Calculated properties

## Bi2SbTe (11-20) (R-3m), film 13.8 angstroms in thickness
DFT-HSE06 results
work function: 4.1 eV

## Ta5WC6 (tantalum tungsten carbide) (C2/m)
DFT-PBEsol results
calculated band gap: 0.0 eV